Compound & Case & Theory & Remark & Result \\
\hline
hydrogen-passivated (2×1) reconstruction of the silicon (001) surface, outside the reaction site & reaction C2H4(g) → C2H4* (addition to dangling bonds; one C atom bonds to each site) at the two atoms of one dimer (bare Si and bare Si), 2.36 nm² simulation cell & transition-state theory on HSE06-D3(BJ)//r2SCAN+rVV10 with a ωB97M-V cluster correction & r2SCAN+rVV10 missed its lab check on barriers & log10 of the reaction rate per free site in s⁻¹ from the gas at 1 Torr and 400 °C 4.7; log10 of the reaction rate per free site in s⁻¹ from the gas at 1 Torr and 600 °C 4.1; log10 of the reaction rate per free site in s⁻¹ from the gas at 1 Torr and 800 °C 3.8; log10 of the reaction rate per free site in s⁻¹ from the gas at 1 Torr and 1000 °C 3.6; log10 of the surface reaction rate constant in s⁻¹, starting from the adsorbed state, at 400 °C 10.9; log10 of the surface reaction rate constant in s⁻¹, starting from the adsorbed state, at 600 °C 11.2 \\
hydrogen-passivated (2×1) reconstruction of the germanium (001) surface, outside the reaction site & reaction SiHCl3(g) → SiHCl2* + Cl* (dissociative adsorption; SiHCl2 goes to the Ge atom and Cl to the Si atom) at the two atoms of one dimer (bare Ge and bare Si), 2.56 nm² simulation cell & transition-state theory on HSE06-D3(BJ)//r2SCAN+rVV10 with a ωB97M-V cluster correction & r2SCAN+rVV10 missed its lab check on barriers & log10 of the reaction rate per free site in s⁻¹ from the gas at 1 Torr and 300 °C 2.1; log10 of the reaction rate per free site in s⁻¹ from the gas at 1 Torr and 400 °C 2.0; log10 of the reaction rate per free site in s⁻¹ from the gas at 1 Torr and 500 °C 1.9; log10 of the surface reaction rate constant in s⁻¹, starting from the adsorbed state, at 300 °C 8.4; log10 of the surface reaction rate constant in s⁻¹, starting from the adsorbed state, at 400 °C 8.9; log10 of the surface reaction rate constant in s⁻¹, starting from the adsorbed state, at 500 °C 9.2 \\
α-cristobalite SiO$_2$(101) with 4.9 single Si-OH groups per nm² & etch step (*CH2)(*O)2SiF + H(g) → (*O)2SiHF + *CH2• (H• breaking the Si-C back bond, from the Si side; CH2 in place of one of the site's O neighbours), in-plane supercell area: 1.63 nm2 & transition-state theory on ωB97M-V//r2SCAN+rVV10 & r2SCAN+rVV10 missed its lab check on barriers; semilocal DFT tends to lower or remove radicals' barriers & log10 of the reaction rate per free site (s⁻¹) from the gas at 1 Torr and 25 °C -13.9; log10 of the reaction rate per free site (s⁻¹) from the gas at 1 Torr and 250 °C -5.9; log10 of the reaction rate per free site (s⁻¹) from the gas at 1 Torr and 600 °C -1.8 \\